DFT results

A Re atom occupying a Cu lattice site (ReCu) in β-CuCNS [P6₃mc, no. 186] (1 of 8 replaced) was studied in PBEsol, where its calculated ε(lowest unoccupied) − ε(highest occupied) equals 0.398 eV.

Within PBEsol, a neutral Sc-on-Te antisite (next to 3 Cu and 2 Sc) in CsSc3Cu2Te6 [C2/m] (36-atom cell) (remark: doubtful: the moment doesn't fit the electron count, so bands are partly filled on this k-mesh) is found to have a calculated ε(lowest unoccupied) − ε(highest occupied) of 0.000 eV.

A S atom occupying an O lattice site (SO) (site 1 of 3) in Rb₂NaMnO₄ [P2₁/m, no. 11] (1 of 16 replaced) was studied in LDA, where its calculated ε(lowest unoccupied) − ε(highest occupied) equals 0.666 eV.

Within HSE06, a neutral Ga-on-Cu antisite defect (GaCu) in CuGaSi₂O₆ [R3, no. 146] (cell size N_atoms = 40) is found to have a calculated ε(lowest unoccupied) − ε(highest occupied) of 1.394 eV.

The neutral F interstitial (Fᵢ) in NaInGe₂O₆ [C2/c, no. 15] (cell size N_atoms = 40) was studied in r2SCAN, where its calculated ε(lowest unoccupied) − ε(highest occupied) equals 1.463 eV.

A neutral Pb-site vacancy (VPb) (next to 6 S) in Pb₄SnS₄Se [C2/m, no. 12] (cell size N_atoms = 30) was studied in PBEsol, where its calculated ε(lowest unoccupied) − ε(highest occupied) equals 0.000 eV.

Within MGGAC, the neutral H interstitial (Hᵢ) in SrCuO₆I [P312, no. 149] (cell size N_atoms = 27) is found to have a calculated ε(lowest unoccupied) − ε(highest occupied) of 0.515 eV.

V substituting for Cd (site 1 of 3) in MgCd5Te6 [R3] (1 in 10) was studied in PBEsol, where its calculated ε(lowest unoccupied) − ε(highest occupied) equals 0.000 eV.